Calculated properties

Co4N (Pm-3m, cubic), biaxial ε∥ = +2.25%, (001) plane; GAM; net magnetic moment 1.39 μB/atom
Hf3NV (Pm-3m, cubic), cell parameters taken from Hf3TaN; WC; net magnetic moment 0.00 μB/atom
Fe4PdPt (F-43m, cubic), up-up-down-down magnetic structure; DFT-PBEsol; net magnetic moment 0.00 μB/atom
La3TiAl2O9 (P-3m1); DFT-r2SCAN; net magnetic moment 0.07 μB/atom
S3SeVZr (Pm, monoclinic), +1.5% strain along the [010] axis, no transverse cell relaxation; r²SCAN+rVV10; net magnetic moment 0.17 μB/atom
Co3RhTi4 (P4/mmm, tetragonal); WC; net magnetic moment 0.35 μB/atom
Co3Fe7Ni3Pd (P4mm, tetragonal), applied [001]–[100] shear of +5.4%; rVV10; net magnetic moment 1.80 μB/atom
Mg2O8Ru3 (C2/m, monoclinic); HSEsol; net magnetic moment 0.31 μB/atom
Ni2O4Si (Fd-3m, cubic); TPSS; net magnetic moment 0.00 μB/atom
BiNS2U2 (P-4m2, tetragonal); rVV10; net magnetic moment 0.88 μB/atom
SmCo3B2 (P6/mmm); PBEsol+SOC; net magnetic moment 0.80 μB/atom; vs experimental value: saturation moment per atom 0.02 μB
LaMnO3 (P4/mbm, tetragonal); DFT-r2SCAN; net magnetic moment 0.80 μB/atom
AlCuFe (P4/nmm, tetragonal), up-up-down-down magnetic structure; WC; net magnetic moment 0.00 μB/atom
CeMg4NdSi4 (I4/mmm, tetragonal); MS-PBEl; net magnetic moment 0.41 μB/atom
MnPdPt3 (Imm2, orthorhombic); DFT-r2SCAN (remark: not the ground state); net magnetic moment 0.94 μB/atom
AuCsMnTe2 (Cmme, orthorhombic), 120° spin spiral; DFT (LDA); net magnetic moment 0.00 μB/atom
cubic Laves phase Co2Y; DFT-r2SCAN; net magnetic moment 0.66 μB/atom; vs experimental value: Co2Y (amorphous): saturation moment per atom 1.07 μB (per Co atom, extrapolated to 0 K)
C4H12CuN2O4 (P21/c, monoclinic), external pressure of 1 GPa; rVV10; net magnetic moment 0.04 μB/atom
AgCo8 (I4/mmm, tetragonal); DFT-r2SCAN; net magnetic moment 1.58 μB/atom
monoclinic GdNbO4, +1% [010] uniaxial strain; DFT-r2SCAN; net magnetic moment 1.17 μB/atom
CuNiRh4 (P3m1, trigonal); WC; net magnetic moment 0.26 μB/atom
F8InLi2Ni (Cmmm, orthorhombic); LDA+U; net magnetic moment 0.25 μB/atom
B2 NpTe; DFT-r2SCAN; net magnetic moment 2.50 μB/atom
Fe6InSi (P-6m2, hexagonal); DFT (LDA); net magnetic moment 1.49 μB/atom